Calculated properties

WC gives Al1 Ba1 Cu2(11-20) surface in R-3m (d_slab = 12.8 Å) (remark: doubtful) an average DOS within approximately ±0.2 eV of the Fermi level of 0.770 states/eV per atom. r²SCAN+D3(BJ) predicts that a two-dimensional structure of Si1 Te3 Y1 in P-31m (3L) has a calculated band-gap energy of 1.19 eV.